Computed values

Formula, Symmetry, System, Functional, Result
monoclinic Sr2LuWO6, C2/m, -, optB88-vdW, E_f -3.35 eV/atom
Ag2Ge4Sb5As, Cm, -, DFT (PBEsol), cell volume per atom 28.4 Å³/atom
tetragonal HfTa3In8, I4/mmm, -, DFT (PBEsol), cell volume per atom 21.3 Å³/atom
monoclinic InAl2GaAs2Sb2, Pm, -1.5% biaxial strain in the (010) plane, PET-OMAD-S (machine-learned potential), energy relative to the unstrained structure 3.850 meV atom⁻¹; mean in-plane stress σ∥ (positive = tensile) -1.526 GPa